clean (111) facet of Cu, reaction [C2H5S]* + HfCl4 → Cl* + [C2H5S]HfCl3 at a full inhibitor layer of ethanethiol (bound by EtSH → C2H5S* + ½ H2; 6.1 per nm²), supercell area of 1.48 nm² / rev-vdW-DF2//r2SCAN+rVV10 (remark: not checked against measurements; the separated products may be too high) / reaction energy (from the separated reactants to the separated products) 0.68 eV
TiN(111), with a full layer of O in the places of the next N, and H on one O in three, carrying the product of O-H* + MoO2Cl2 → O-MoO2Cl* + HCl, reaction MoO2Cl* + H2 → MoHO2* + HCl, supercell area of 0.93 nm² / RPBE//r2SCAN+rVV10 (remark: not checked against measurements) / reaction energy (from the separated reactants to the separated products) 1.19 eV
(2×1)-reconstructed Si(100) surface with each dimer atom capped by a single H, etch step (*Si)2(*SiH)SiF + HF(g) → (*Si)2SiF2 + *SiH2 (HF breaking the Si-Si dimer bond; doped with P; P in place of a subsurface Si, two bonds from the site), in-plane cell area of 1.18 nm² / RPBE//r2SCAN+rVV10 (remark: not checked against measurements; a state is metallic, and so sensitive to the k-mesh; for very heavy doping, and the dopant's effect is uncertain by about 0.1 eV) / reaction energy (from the separated reactants to the product) -0.81 eV
hydroxylated m-HfO₂(1̄11) with 2.3 terminal and 2.3 bridging OH plus 2.3 H₂O per nm², etch step *Hf + *OH + HCl(g) → *Hf-Cl + H2O(g) (HCl turning OH into H2O), cell area 1.31 nm² / r2SCAN+rVV10 (remark: not checked against measurements) / reaction energy (from the separated reactants to the separated products) -0.42 eV / reaction energy (from the separated reactants to the adsorbed products, before desorption) -1.59 eV / desorption energy of the gaseous product 1.17 eV
clean (0001) facet of Ru, reaction [C4H9S]* + TiCl4 → Cl* + [C4H9S]TiCl3 at a full inhibitor layer of butanethiol (bound by BuSH → C4H9S* + ½ H2; 5.7 per nm²), less one molecule per cell,, supercell area of 1.57 nm² / rev-vdW-DF2//r2SCAN+rVV10 (remark: not checked against measurements; the separated products may be too high) / reaction energy (from the separated reactants to the separated products) 1.23 eV
dissociation of adsorbed SiCl₂ into adsorbed SiCl and an adsorbed Cl atom on Si-terminated PtSi(011) (axes b < a < c) / rev-vdW-DF2 (remark: not checked against measurements) / reaction energy (each species adsorbed separately) -0.47 eV
Cu₂O(100) surface bearing 5.6 bridging OH groups per nm², representing the native oxide of copper, reaction MoF6 → MoF5* + F*, supercell area of 1.43 nm² / HSE06-D3(BJ)//r2SCAN+rVV10 (remark: not checked against measurements) / reaction energy (from the separated reactants to the adsorbed products) -1.02 eV
O₃* → O₂* + O* on Rh(111) already carrying 6.0 × 10¹⁴ Cl adatoms/cm², A = 1.01 nm² / r2SCAN+rVV10//rev-vdW-DF2 (remark: not checked against measurements; an adsorbed state may be short-lived; it may split as it lands; the slab's lower magnetic state isn't used) / reaction energy (each species adsorbed separately) -2.18 eV
Br atom transfer from adsorbed SiBr₂Cl₂ to the Si-terminated TaSi₂(101̄2) surface, leaving SiBrCl₂* / rev-vdW-DF2 (remark: not checked against measurements) / reaction energy (each species adsorbed separately) -1.32 eV
O atom transfer from adsorbed CH₃CH(CH₃)O to the Al-terminated Al₃Ti(110) surface, leaving CH₃CHCH₃* / optB88-vdW//rev-vdW-DF2 (remark: not checked against measurements) / reaction energy (each species adsorbed separately) -0.78 eV
reaction Al(EtCp)Cl* → Al(EtCp)* + Cl* on Al-terminated RuAl(100) / r2SCAN+rVV10//rev-vdW-DF2 (remark: this method puts whole depositions too far uphill) / reaction energy (each species adsorbed separately) 0.40 eV
amorphous SiO₂ surface with an OH density of 4.1 nm⁻², reaction Ru(tmm)(CO)3 → Ru(tmm)(CO)2* + CO (Ru(tmm)(CO)3 = tricarbonyl(trimethylenemethane)ruthenium) at a full inhibitor layer of butanoic acid (bound by nPrCOOH + OH* → C4H7O2* + H2O; 3.4 per nm²), supercell area of 1.45 nm² / optB88-vdW//r2SCAN+rVV10 (remark: not checked against measurements; one patch of a glass that a learned potential made; the slab has a lower form) / reaction energy (from the separated reactants to the adsorbed products) 0.88 eV
the reaction CpH* → (Cp)* + H* on Ni/Si-terminated NiSi(010) (axes b < a < c) / rev-vdW-DF2 (remark: not checked against measurements) / reaction energy (each species adsorbed separately) 0.05 eV
(2×1) phase of H-covered Si(001), reaction H* + H* → H2(g) (recombinative desorption) at the two atoms of one dimer (Si-H and C-H), surface supercell of 2.36 nm² / HSE06-D3(BJ)//r2SCAN+rVV10 (remark: not checked against measurements) / reaction energy (to the separated products) 2.39 eV / reaction energy (to the adsorbed products, before desorption) 2.33 eV / desorption energy of the gaseous product 0.06 eV
elementary step CH₃CH* + O* → CH₂CH* + OH* on Mo(111) / r2SCAN+rVV10//rev-vdW-DF2 (remark: not checked against measurements) / reaction energy (each species adsorbed separately) 0.09 eV
reaction TiCl* + H* → Ti* + HCl* on Si-terminated C49-TiSi2(021) (axes a < c < b) / r2SCAN+rVV10//rev-vdW-DF2 (remark: this method puts whole depositions too far uphill) / reaction energy (each species adsorbed separately) 2.53 eV
surface reaction SiF₂_ads → SiF_ads + F_ads on single-crystal Ir(111) / r2SCAN+rVV10//rev-vdW-DF2 (remark: not checked against measurements) / reaction energy (each species adsorbed separately) 1.17 eV
amorphous Al₂O₃ surface with an OH density of 7.2 nm⁻², reaction [C2H5O]* + MoCl5 → Cl* + [C2H5O]MoCl4 at a full inhibitor layer of ethanol (bound by EtOH + OH* → C2H5O* + H2O; 5.4 per nm²), supercell area of 1.11 nm² / rev-vdW-DF2//r2SCAN+rVV10 (remark: not checked against measurements; one patch of a glass that a learned potential made; the slab has a lower form) / reaction energy (from the separated reactants to the separated products) -0.41 eV
C₂H₂* → 2 CH* on the Si-terminated (112) surface of tetragonal WSi₂ / r2SCAN+rVV10//rev-vdW-DF2 (remark: not checked against measurements; the surface itself rearranges) / reaction energy (each species adsorbed separately) -0.74 eV
the reaction P2* → 2 P* on Al-terminated γ-TiAl(110) / RPBE//rev-vdW-DF2 (remark: not checked against measurements) / reaction energy (each species adsorbed separately) 0.16 eV
otherwise hydrogen-covered Si₀.₂₅Ge₀.₇₅(001)-(2×1) surface, reaction Cl* + H* → HCl(g) (recombinative desorption) at the two atoms of one dimer (Si-Cl and Si-H), surface supercell of 2.51 nm² / HSE06-D3(BJ)//r2SCAN+rVV10 with a ωB97M-V cluster correction (remark: not checked against measurements; one random arrangement of the alloy) / reaction energy (to the separated products) 3.09 eV / reaction energy (to the adsorbed products, before desorption) 2.86 eV / desorption energy of the gaseous product 0.23 eV
phosphosilicate glass with one P to eight Si (modelled as Si32P4O74), reaction P-O + H2 → P-H + H-O of one molecule with one P-O bond, at one 1.58 Å bond picked for a low transition state, with the attacked P bonded to 4 O, and the leaving O to 1 P and 1 Si at an angle of 143° to the bond / rev-vdW-DF2 on r2SCAN+rVV10 geometries (remark: the same calculation in r2SCAN+rVV10 missed its lab check on reaction energies; the glass is a bond-switching model) / reaction energy (from the free gas and the empty glass, negative if favourable) -0.06 eV
Cl loss from adsorbed MoOCl to give MoO* and Cl* on β-Mo₂N(001) with Mo/N termination / r2SCAN+rVV10//rev-vdW-DF2 (remark: this method puts whole depositions too far uphill) / reaction energy (each species adsorbed separately) 1.02 eV
amorphous TiO₂ surface with an OH density of 4.1 nm⁻², reaction O-[C4H12NSi]* + Hf(NMe2)4 → O-Hf(NMe2)3* + [C4H12NSi]NMe2* (Hf(NMe2)4 = tetrakis(dimethylamido)hafnium) at a full inhibitor layer of bis(dimethylamino)dimethylsilane (bound by SiMe2(NMe2)2 + H* → SiC4H12N* + C2H7N; 2.0 per nm²), less one molecule per cell,, supercell area of 1.46 nm² / rev-vdW-DF2//r2SCAN+rVV10 (remark: not checked against measurements; one patch of a glass that a learned potential made) / reaction energy (from the separated reactants to the adsorbed products) -1.04 eV
H atom transfer from adsorbed Si₃H₈ to the Si-terminated NiSi₂(111) surface, leaving SiH₃SiHSiH₃* / r2SCAN+rVV10//rev-vdW-DF2 (remark: not checked against measurements) / reaction energy (each species adsorbed separately) -0.99 eV
bare Pt(111), etch step ClF3(g) → ClF (on 1 Pt) + 2 F (each on 1 Pt) (ClF3 breaking its Cl-F bond), 1.07 nm² cell / RPBE//r2SCAN+rVV10 (remark: not checked against measurements; its electronic state is in doubt) / reaction energy (from the separated reactants to the product) -1.96 eV
reaction Cu(P(CH3)3)* → Cu* + P(CH3)3* on Al-terminated θ-CuAl2(001) precovered with 10.9 Al per nm², A = 1.46 nm² / optB88-vdW//rev-vdW-DF2 (remark: this method puts whole depositions too far uphill) / reaction energy (each species adsorbed separately) 0.12 eV
clean (110) facet of W, reaction Mo(NtBu)2(NMe2)2 → Mo(NtBu)2(NMe2)* + NMe2* (Mo(NtBu)2(NMe2)2 = bis(tert-butylimido)bis(dimethylamido)molybdenum) at a full inhibitor layer of 3-hexyne (bound by hexyne → C6H9* + ½ H2; 3.4 per nm²), supercell area of 1.48 nm² / optB88-vdW//r2SCAN+rVV10 (remark: not checked against measurements; a product has no bond to the surface, and might desorb) / reaction energy (from the separated reactants to the adsorbed products) 2.33 eV
p(2×2) asymmetric-dimer structure of clean Ge(100), reaction B2H6 → B2H5* + H*, supercell area of 1.28 nm² / r2SCAN+rVV10 (remark: not checked against measurements; other bonds change too) / reaction energy (from the separated reactants to the adsorbed products) -1.29 eV
amorphous Si₃N₄ film surface with NH₂ and NH site densities of 4.3 and 4.3 nm⁻², respectively, reaction N-H* + Ru(EtCp)2 → N-Ru(EtCp)* + EtCpH (Ru(EtCp)2 = bis(ethylcyclopentadienyl)ruthenium) at a full inhibitor layer of trichloro(propyl)silane (bound by Si(nPr)Cl3 + H* → SiC3H7Cl2* + HCl; 2.6 per nm²), supercell area of 1.16 nm² / ωB97M-V//r2SCAN+rVV10 (remark: not checked against measurements; its edge-sharing tetrahedra may be unusually reactive; one patch of a glass that a learned potential made; the slab has a lower form) / reaction energy (from the separated reactants to the adsorbed products) 2.28 eV / reaction energy (from the separated reactants to the separated products) 2.31 eV
reaction Rh(acac)(CO)2* → Rh(CO)2* + acac* on Al/Rh-terminated RhAl(110), acac: acetylacetonate / rev-vdW-DF2 (remark: this method puts whole depositions too far uphill) / reaction energy (each species adsorbed separately) -0.73 eV
hydroxylated m-ZrO₂(1̄11), bridging OH coverage 4.5 nm⁻², reaction O-[C4H12NSi]* + Hf(NMe2)4 → O-Hf(NMe2)3* + [C4H12NSi]NMe2* (Hf(NMe2)4 = tetrakis(dimethylamido)hafnium) at a full inhibitor layer of bis(dimethylamino)dimethylsilane (bound by SiMe2(NMe2)2 + H* → SiC4H12N* + C2H7N; 2.3 per nm²), less one molecule per cell,, supercell area of 1.33 nm² / rev-vdW-DF2//r2SCAN+rVV10 (remark: not checked against measurements) / reaction energy (from the separated reactants to the adsorbed products) 0.64 eV